Calculated properties

1. WF6 adsorption on GaN(10-10) bearing Ga–OH and N–H terminations, one per top atom, molecular adsorption, coverage 1.01 nm⁻²: r2SCAN+rVV10 (remark: at best metastable, as a reacted form is lower in r2SCAN+rVV10; a bond of the surface opens) length of the shortest adsorbate-to-surface W-O bond 1.82 Å, shortest hydrogen bond donated by surface O-H groups, H···F distance 1.41 Å, largest change in d(W–F) from the free to the adsorbed molecule 0.160 Å